{"compound": "TiSi", "space_group": "Pnma", "system": "randomly placed interstitial O atoms, 6.2 per 100 lattice sites, atoms at rest, averaged over directions", "method": "LDA + Kubo-Greenwood on PBEsol geometries", "remark": "not checked against measurements; may be somewhat high, as the method gives the perfect crystal a resistivity too; the host has few or slow carriers, so it may be off severalfold", "electrical resistivity in the T → 0 limit [micro-ohm cm]": 163, "residual electrical resistivity normalized by defect concentration [μΩ cm per % of sites]": 26}
{"compound": "RuAl", "space_group": "Pm3̄m, cubic", "system": "ruthenium atoms randomly occupying aluminum lattice sites, 11.8 defects per 100 lattice sites, i.e. 24% of the Al sublattice, static lattice, directionally averaged", "method": "PBEsol + Kubo-Greenwood", "remark": "not checked against measurements; run without spin, though such a defect may be magnetic", "electrical resistivity in the T → 0 limit [micro-ohm cm]": 129, "residual electrical resistivity normalized by defect concentration [μΩ cm per % of sites]": 11}
{"compound": "Al₃Zr", "space_group": "I4/mmm, tetragonal", "system": "zirconium atoms randomly occupying aluminum lattice sites, D0_23 structure, 5.8 defects per 100 lattice sites, i.e. 8% of the Al sublattice, static lattice, orientationally averaged", "method": "r²SCAN + Kubo-Greenwood on PBEsol geometries", "remark": "not checked against measurements", "electrical resistivity in the T → 0 limit [micro-ohm cm]": 147, "residual electrical resistivity normalized by defect concentration [μΩ cm per % of sites]": 25}
{"compound": "Al₃Ir", "space_group": "P6₃/mmc, hexagonal", "system": "site-exchange disorder, S_LRO = 0.75, versus 1 for the ordered crystal and 0 for random site occupancy, static ions, orientational average", "method": "r²SCAN + Kubo-Greenwood on PBEsol geometries", "remark": "not checked against measurements; the perfect host distorts too; the lattice partly rebuilt itself on relaxing", "electrical resistivity in the T → 0 limit [micro-ohm cm]": 226}
{"compound": "Mo₃Si", "space_group": "Pm3̄n, cubic", "system": "randomly located molybdenum vacancy defects (V_Mo), 3.1 defects per 100 lattice sites, i.e. 4% of the Mo sublattice, static lattice, directionally averaged", "method": "PBEsol + Kubo-Greenwood", "remark": "not checked against measurements", "electrical resistivity in the T → 0 limit [micro-ohm cm]": 64.3, "residual electrical resistivity normalized by defect concentration [μΩ cm per % of sites]": 21}
{"compound": "Re₂Al", "space_group": "I4/mmm, tetragonal", "system": "randomly located aluminum vacancy defects (V_Al), 6.2 defects per 100 lattice sites, i.e. 19% of the Al sublattice, static lattice, directionally averaged", "method": "r²SCAN + Kubo-Greenwood on PBEsol geometries", "remark": "not checked against measurements; a cell changed shape, which a film might not allow", "electrical resistivity in the T → 0 limit [micro-ohm cm]": 54.6, "residual electrical resistivity normalized by defect concentration [μΩ cm per % of sites]": 8.8}
{"compound": "Rh", "space_group": "Fm-3m", "system": "randomly placed interstitial H atoms, 2.9 per 100 lattice sites, atoms at rest, averaged over directions", "method": "LDA + Kubo-Greenwood on PBEsol geometries", "remark": "not checked against measurements; the extrapolation to zero broadening is over 20% unsure; unreliable and perhaps mostly an artifact, as the method gives even the perfect crystal a sizable resistivity", "electrical resistivity in the T → 0 limit [micro-ohm cm]": 0.85, "residual electrical resistivity normalized by defect concentration [μΩ cm per % of sites]": 0.29}
{"compound": "HfN", "space_group": "Fm3̄m, cubic", "system": "sulfur atoms randomly occupying nitrogen lattice sites, 12.0 defects per 100 lattice sites, i.e. 24% of the N sublattice, static lattice, directionally averaged", "method": "LDA + Kubo-Greenwood on PBEsol geometries", "remark": "not checked against measurements", "electrical resistivity in the T → 0 limit [micro-ohm cm]": 45.7, "residual electrical resistivity normalized by defect concentration [μΩ cm per % of sites]": 3.8}
{"compound": "TiSi₂", "space_group": "Fddd, orthorhombic", "system": "randomly located silicon vacancy defects (V_Si), 11.9 defects per 100 lattice sites, i.e. 18% of the Si sublattice, static lattice, directionally averaged", "method": "PBEsol + Kubo-Greenwood", "remark": "not checked against measurements; the lattice partly rebuilt itself on relaxing; a cell changed shape, which a film might not allow; not fully relaxed", "electrical resistivity in the T → 0 limit [micro-ohm cm]": 153, "residual electrical resistivity normalized by defect concentration [μΩ cm per % of sites]": 13}
{"compound": "Mo", "space_group": "Im3̄m, cubic", "system": "randomly located boron interstitial defects (B_i), 12.0 defects per 100 lattice sites, static lattice, directionally averaged", "method": "LDA + Kubo-Greenwood on PBEsol geometries", "remark": "not checked against measurements", "electrical resistivity in the T → 0 limit [micro-ohm cm]": 56.6, "residual electrical resistivity normalized by defect concentration [μΩ cm per % of sites]": 4.7}
{"compound": "Cu", "space_group": "Fm3̄m, cubic", "system": "phosphorus atoms randomly occupying copper lattice sites, 2.9 defects per 100 lattice sites, static lattice, directionally averaged", "method": "r²SCAN + Kubo-Greenwood on PBEsol geometries", "remark": "not checked against measurements", "electrical resistivity in the T → 0 limit [micro-ohm cm]": 16.7, "residual electrical resistivity normalized by defect concentration [μΩ cm per % of sites]": 5.8}
{"compound": "W₂N", "space_group": "I4₁/amd, tetragonal", "system": "hydrogen atoms randomly occupying nitrogen lattice sites, 3.1 defects per 100 lattice sites, i.e. 9% of the N sublattice, static lattice, directionally averaged", "method": "PBEsol + Kubo-Greenwood", "remark": "not checked against measurements", "electrical resistivity in the T → 0 limit [micro-ohm cm]": 34.4, "residual electrical resistivity normalized by defect concentration [μΩ cm per % of sites]": 11}
{"compound": "Ni₂Al₃", "space_group": "P3̄m1, trigonal", "system": "randomly located oxygen interstitial defects (O_i), defect-to-lattice-site ratio 6.0:100, initial position set by a DFT site search, no thermal displacements, directional average", "method": "r²SCAN + Kubo-Greenwood on PBEsol geometries", "remark": "not checked against measurements; the interstitials may not be on their most stable site; another site could change it twofold or more; many interstitials left their starting site; not fully relaxed", "electrical resistivity in the T → 0 limit [micro-ohm cm]": 92.5, "residual electrical resistivity normalized by defect concentration [μΩ cm per % of sites]": 15}
{"compound": "WC", "space_group": "P-6m2", "system": "randomly placed Cl atoms on C sites, 5.9 per 100 lattice sites, or 12% of the C sites, atoms at rest, averaged over directions", "method": "r²SCAN + Kubo-Greenwood on PBEsol geometries", "remark": "not checked against measurements; over 15% unsure, as the sampled cells differ", "electrical resistivity in the T → 0 limit [micro-ohm cm]": 97.2, "residual electrical resistivity normalized by defect concentration [μΩ cm per % of sites]": 17}
{"compound": "Al₃Sc", "space_group": "Pm3̄m, cubic", "system": "site-exchange disorder, S_LRO = 0.74, versus 1 for the ordered crystal and 0 for random site occupancy, static ions, orientational average", "method": "PBEsol + Kubo-Greenwood", "remark": "not checked against measurements", "electrical resistivity in the T → 0 limit [micro-ohm cm]": 89.0}
{"compound": "WSi₂", "space_group": "I4/mmm, tetragonal", "system": "carbon atoms randomly occupying silicon lattice sites, 3.2 defects per 100 lattice sites, i.e. 5% of the Si sublattice, static lattice, directionally averaged", "method": "r²SCAN + Kubo-Greenwood on PBEsol geometries", "remark": "not checked against measurements; over 15% unsure, as the sampled cells differ; the extrapolation to zero broadening is over 20% unsure; the cells have too few levels near the Fermi level for a sure extrapolation; the host has few or slow carriers, so it may be off severalfold; many defects may have changed form on relaxing", "electrical resistivity in the T → 0 limit [micro-ohm cm]": 24.2, "residual electrical resistivity normalized by defect concentration [μΩ cm per % of sites]": 7.6}